First-principles data

With HSE06, we obtain for substitutional N on the O site in bixbyite In2O3 (charge 0, spin 1/2, about C1 symmetry, nucleus: In with 5 O at 2.10 to 2.21 Å and 1 N at 2.48 Å, 2.48 Å from the atom with the most spin) (remark: the isotropic part lacks core polarization) an indium-115 isotropic HFC constant of -191 MHz and a ¹¹⁵In dipolar hyperfine coupling T (A∥ = A_iso + 2T) of 16.5 MHz.